| formula | system | theory | remark | result |
|---|---|---|---|---|
| OH-terminated amorphous HfO₂ (6.7 OH nm⁻²) | reaction O-H* + Hf(NMe2)4 → O-Hf(NMe2)3* + HNMe2 (Hf(NMe2)4 = tetrakis(dimethylamido)hafnium) at a full inhibitor layer of 1,2,4-triazole (bound by triazole + OH* → C2H2N3* + H2O; 4.2 per nm²), less one molecule per cell,, at a gas pressure of 10 Pa, in a 1.19 nm² simulation cell | transition-state theory on ωB97M-V//r2SCAN+rVV10 | not checked against measurements; one patch of a glass that a learned potential made; the top may be a constrained point on the way into the layer; with estimated vibrations | Arrhenius activation energy of the reaction from the adsorbed state (250 °C) 0.75 eV; log10 of the rate constant of the reaction from the adsorbed state in s⁻¹ (250 °C) 5.9; log10 of the reverse rate constant in s⁻¹ (250 °C) 2.9 |
| OH-terminated amorphous TiO₂ (4.1 OH nm⁻²) | TiCl4 adsorbed on a full inhibitor layer of (dimethylamino)trimethylsilane (bound by SiMe3(NMe2) + H* → SiC3H9* + C2H7N; 3.4 per nm²), at a gas pressure of 10 Pa, in a 1.46 nm² simulation cell | transition-state theory on rev-vdW-DF2//r2SCAN+rVV10 | not checked against measurements; one patch of a glass that a learned potential made; with estimated vibrations | log10 of the equilibrium fractional coverage by the intact molecule, ignoring reactions (250 °C) -7.9 |